Calculated properties

1. ReTiMoS$_6$ in #156: MS-B86bl (remark: doubtful) spin polarisation near the Fermi level 34.14 %
2. BaSrC$_2$O$_6$ in #6: WC calculated band gap 4.52 eV
3. Ba$_2$MgCrO$_6$ in #139, on the lattice of Sr2MgCrO6: r2SCAN lowest optical phonon at the zone centre (negative if imaginary) 149.0 cm⁻¹
4. normal spinel magnesium aluminum oxide, -1% biaxial strain in the (110) plane: rigid-ion Morse (force field) energy relative to the unstrained cell 2.165 meV/atom, mean in-plane stress, positive in tension -3.700 GPa
5. RbCdCl$_3$ (rubidium cadmium chloride) in #194: HSE06 lowest optical phonon at the zone centre (negative if imaginary) -26.59 cm⁻¹
6. scheelite-type BaMoO4 in I41/a, +1.5% biaxial strain in the (001) plane, other dimensions held: r2SCAN energy relative to the unstrained cell 3.427 meV/atom, mean in-plane stress, positive in tension 2.096 GPa
7. RbNaZn2P2 in P-3m1: PBEsol+D3 volume 21.9 Å³/atom
8. BaMgPt$_2$Zn in #119: HSE06 bulk modulus 74 GPa